[WC] hexagonal NiSe in P6_3/mmc, No. 194, under 7.5 GPa pressure: electronic density of states near the Fermi level (within about 0.2 eV) = 0.607 states/eV per atom, ⟨v_F⟩ = 4.283 10⁵ m/s
[GW (G₀W₀@PBE)] rhombohedral S2W, (10-10) biaxial strain, ε = +1%: calculated VBM–CBM gap = 1.4 eV [experiment: unstrained S2W (3R, R3m): optical gap = 2.07 eV]
[PBEsol] C2Sn2Sr3Zr3 in P-4m2, No. 115: E_form = -0.2 eV atom⁻¹
[revPBE] O6Pb2SnTi in P4/mmm, No. 123: E_form = -1.8 eV atom⁻¹